Calculated properties

* amorphous InGaZnO₄ with a low mass density of 4.75 g cm⁻³, In atom (bonded to 5 O; 3.28 Å from the defect) at an O vacancy holding two H (charge +2; as one H on metal and a hydroxyl; the missing O was bonded to 2 In and 1 Ga; nearest metals Ga at 1.7 Å, In at 2.0 Å, In at 2.3 Å, In at 3.6 Å and Zn at 4.6 Å): HSE06 on r²SCAN geometries (remark: such values missed their lab check, which had only other elements; a learned potential made the glass) C_Q(¹¹⁵In) -335 MHz